Computed values

Compound	Space group	Case	Theory	Remark	Result
NbVS2Se2	P-3m1	no spin	HSE06	-	density of states within about 0.4 eV of the Fermi energy 0.503 states/eV per atom
rhombohedral Sn3In3Au4Sb2	R3m, No. 160	biaxially strained by +1% in the (0001) plane, cell otherwise fixed	r2SCAN+SOC	-	density of states within about 0.4 eV of the Fermi energy 0.414 states/eV per atom
monoclinic Pt4SnTe10	C2/m, No. 12	under an applied pressure of 3 GPa	MVS	-	density of states within about 0.4 eV of the Fermi energy 0.287 states/eV per atom
orthorhombic Y8C2BiPb3	Amm2, No. 38	-	r2SCAN+SOC	-	density of states within about 0.4 eV of the Fermi energy 0.451 states/eV per atom
WVS2Te2	P-6m2	spins ferromagnetic	rev-vdW-DF2	-	density of states within about 0.4 eV of the Fermi energy 0.652 states/eV per atom; spin polarisation near the Fermi level -12.41 %; max. atomic spin moment ms 0.492 μB
Co3Mo2Si Laves phase	-	same cell size and shape as Mn2Co3Si	PBEsol	doubtful: two programs disagree under PBEsol	density of states within about 0.4 eV of the Fermi energy 1.096 states/eV per atom
PdAgCuO4	Imma	-1% biaxial strain in the (001) plane	PBEsol	-	density of states within about 0.4 eV of the Fermi energy 0.461 states/eV per atom; strain-induced change in total energy 1.070 meV/atom; average of the two in-plane principal stresses (tension taken as positive) -1.329 GPa
monoclinic Sn8PdAgLa4	Cm, No. 8	-	SOGGA	-	density of states within about 0.4 eV of the Fermi energy 0.414 states/eV per atom
VWO4	Pmc21	on the lattice of TiVO4	PBEsol	-	density of states within about 0.4 eV of the Fermi energy 0.488 states/eV per atom; spin polarisation near the Fermi level 47.90 %; max. atomic spin moment ms 1.260 μB
trigonal ordered Ta0.5Nb0.5WCo4	P3m1, No. 156	-1.5% strain applied along the [1-100] axis	MS1	-	density of states within about 0.4 eV of the Fermi energy 1.285 states/eV per atom
BiInSb2Te6	C2	Imm2 order with 42% unlike pairs	HSE06	-	density of states within about 0.4 eV of the Fermi energy 0.348 states/eV per atom
monoclinic Zr2HfBa3As6	C2/m, No. 12	-	LDA	-	density of states within about 0.4 eV of the Fermi energy 0.233 states/eV per atom